Computed values

When CoPtPd2 (Pmmm) is calculated with MACE-MPA-0 (machine-learned potential), the arithmetic mean of the Voigt and Reuss shear moduli is 71.37 GPa, the isotropic Young's modulus in the Voigt–Reuss–Hill (VRH) scheme is 190.4 GPa, the Hill-averaged Poisson ratio is 0.334, the vL (polycrystal) is 4.636 km/s, the polycrystalline shear wave velocity is 2.313 km/s and the θD from the mean sound velocity is 316.6 K.
When Mg3Sn2Se2Te3 (C2/m) is calculated with HSE, the calculated VBM–CBM gap is 0.41 eV.
When Zn2LuYP2O2 (P2/m) is calculated with GGA-PBEsol, the optical transition energy (median) is 4.559 eV.
When OsO2F4 (P61) ((0001)-plane biaxial strain: +0.5%) is calculated with HSE06+D3(BJ), the calculated smallest direct gap is 3.858 eV.
We ran HSEsol on MnCdGe (P4/nmm) and found that its calculated VBM–CBM gap is 0.00 eV.
When NiPd2RuSi4 (Pm) is calculated with LAK, the N(E) within ~0.2 eV of EF is 0.204 states/eV per atom.
We ran HSE on BaSb4O6 (P4/mmm) and found that its calculated VBM–CBM gap is 0.00 eV.
We ran CAM-B3LYP on Se (C2221) (+1% [100] uniaxial strain, lateral dimensions fixed) and found that its calculated VBM–CBM gap is 4.36 eV. In the lab, unstrained Se (P3121) shows a band gap of 1.79 eV.
We ran HSE on Sn4PbS2Te3 (I4/mmm) and found that its cell volume per atom is 30.0 A^3/atom.
We ran HSE on RhNiMnTa (I-4m2) (+1.5% [001] uniaxial strain) (remark: doubtful: it relaxed to a cell whose proportions differ from the given one's by over 8%) and found that its magnetization M is 0.00 μB/atom.
We ran optPBE-vdW on NiCl2 (P21/c) (lattice parameters set to PdCl2 values) and found that its arithmetic mean of the Voigt and Reuss shear moduli is 9.46 GPa, its isotropic Young's modulus in the Voigt–Reuss–Hill (VRH) scheme is 22.88 GPa and its Hill-averaged Poisson ratio is 0.209.
We ran GGA-PBEsol on Ag3Mn (I4/mmm) (remark: not the ground state) and found that its ρ is 9.682 g/cc, its average nearest-neighbor distance is 2.830 Å, its lattice parameter along the a axis is 4.026 Å, its c-axis lattice parameter is 16.02 Å and its avg. NN distance at the Ag site (12 neighbors) is 2.842 Å.